DFT results

## Al2 Ga2 N1 P3 (P3m1, No. 156), (11-20) slab, 7.3-Å-thick slab
DFT-PBEsol results
VBM depth below vacuum: 5.51 eV

## Ru2CoCu2Al5 (P4mm)
DFT (LDA) results
electronic density of states near the Fermi level (within about 0.4 eV): 0.443 states/eV per atom
maximum local spin moment: 0.003 μ_B

## Co1 K2 N6 Na1 O12 (Fm-3, No. 202), neutral Co_N defect, vs. pure elements, 44 atoms/cell
DFT-HSE06 results
energy of formation: 1.13 eV

## Ir2 Pd1 Y4 (R-3m, No. 166), (10-11) slab, 8.2-Å-thick slab
r2SCAN+D3(BJ)-ATM results
surface formation energy: 1.57 J m-2

## ScGa2AlO6 (C2/c)
DFT-PBEsol results
Voigt–Reuss–Hill shear modulus: 77.28 GPa
VRH Young's modulus: 202.1 GPa
VRH Poisson's ratio: 0.307

## Ge4 Ni1 Pt3 Ti4 (Amm2, No. 38), neutral V_Ge defect (next to 1 Ni, 3 Pt and 6 Ti), vs. pure elements, 24 atoms/cell
AM05 results
remark: doubtful: it includes the strain energy of another functional's geometry
energy of formation: 4.30 eV

## Mo4 Sc3 (I4/mmm, No. 139), (100) slab, 4.8-Å-thick slab
BEEF-vdW results
vacuum work function: 3.53 eV

## Sb7As (Fmm2)
r2SCAN+D3(BJ) results
atomic volume: 29.3 A^3/atom

## Ca2 Ga3 Si1 Zn4 (P-4m2, No. 115), neutral V_Ca defect, calculated in a cell of 30 atoms
DFT-r2SCAN results
average nearest-neighbor outward relaxation at the defect site: -0.013 Å
displacement d_max of the most displaced host atom: 0.072 Å

## Al1 Au5, (10-10)-oriented film, ~13 Å thick ({11-20} of the parent hexagonal lattice), outermost Au replaced by Cu
HISS results
theoretical bandgap: 0.00 eV

## 2H-MoTe2, Li_Mo defect, substituted fraction x = 1/8
N12 results
remark: doubtful: it includes the strain energy of another functional's geometry
ΔE_sub: 2.74 eV

## BaZn2Al (R-3m), neutral Zn-on-Al antisite, 32-atom cell
DFT-PBEsol results
electronic density of states near the Fermi level (within about 0.4 eV): 0.636 states/eV per atom

## Ti2WMn3 (P4/mmm), Fe substituting for Mn (8-fold site), 16.7% Fe
optB86b-vdW results
remark: doubtful: the average over energy may be far from the value at the Fermi level itself, and can even change the other way
electronic density of states near the Fermi level (within about 0.4 eV): 0.606 states/eV per atom

## Ag2 Ba2 Se3 (P-1, No. 2), neutral V_Ag defect (site 2 of 2), vs. pure elements, 28 atoms/cell
r2SCAN-L results
remark: doubtful: it includes the strain energy of another functional's geometry
energy of formation: 0.87 eV

## O3 Ru1 Ti1 (P21/m, No. 11)
rev-vdW-DF2 results
theoretical bandgap: 0.52 eV

## D03 Fe3Al, neutral Al_Fe defect (next to 8 Fe), calculated in a cell of 32 atoms
DFT-r2SCAN results
average nearest-neighbor outward relaxation at the defect site: -0.010 Å
displacement d_max of the most displaced host atom: 0.027 Å